First-principles data

Compound, Space group, System, Functional, Remark, Computed bandgap energy [eV], measured
Ge2Si, "I-4m2, tetragonal", under +1.5% shear between [001] and [110], B1WC, -, 1.09, -
Mg2STe, R3m, -, GLLB-SC, -, 3.38, -
ThOsH6, R-3m, "+3% biaxial strain in the (10-10) plane, other dimensions held", r2SCAN+rVV10, -, 2.30, -
AsBiO4, "I41/a, tetragonal", -, hybrid DFT (HSE06), -, 4.42, -
2H delafossite CuO2Y, -, ε_biax = +0.5% in the (0001) plane, DD-PBE0, -, 4.38, unstrained CuO2Y (phase not stated): optical gap 3.5 eV
Mg4O3S, "I-42m, tetragonal", under 12 GPa, GLLB-SC, -, 7.12, -
SSe5Zr3, "P3m1, trigonal", -, optB88-vdW, -, 0.36, -
MgCd4SSe4, Imm2, -, AM05, -, 0.89, -
KLi2P, R3m, -, B3LYP, -, 1.50, -
Cd4SSe3, Pmn21, at 3 GPa, hybrid DFT (HSE06), -, 1.81, -
Cd3In6O12SrTe, "R3m, rhombohedral", -, hybrid DFT (HSE06), -, 1.88, -
As3Ba4BiO10, "P1, triclinic", lattice parameters set to Ba4BiSb3O10 values, HISS, -, 3.84, -
In5Ni2SnSr2, "C2, monoclinic", -, HSEsol, -, 0.00, -
Br2H4O2V, "C2/m, monoclinic", -, PBEsol+DMFT, not the ground state, 3.40, -
coesite (SiO2), C2/c, +1% biaxial strain in the (010) plane, B3LYP, -, 7.95, "unstrained SiO2 (α-quartz, P3121): band gap 8.9 eV"
ScRhPt2, P4/mmm, +1% uniaxial strain along [100], hybrid DFT (HSE06), -, 0.00, -
Ag2CdGeTe2Se2, C2, -, LAK, -, 0.46, -
AsAuCaSr, "F-43m, cubic", lattice parameters set to SrCaAuSb values, N12-SX, -, 0.53, -
AlMo5, "Cmmm, orthorhombic", lattice parameters set to Nb5Al values, vdW-DF-cx, -, 0.00, -
MgPd2Y, "Fm-3m, cubic", -, hybrid DFT (HSE06), -, 0.00, -
Al4CdP4Te, "R3m, rhombohedral", -, TASK, -, 1.02, -
CdInPS, "R3m, rhombohedral", -, hybrid DFT (HSE06), -, 1.57, -
Mg3O7Zn4, "R3m, rhombohedral", -, hybrid DFT (HSE06), -, 2.99, -
Lu2O6ScSn3, "C2/m, monoclinic", -, HISS, -, 0.00, -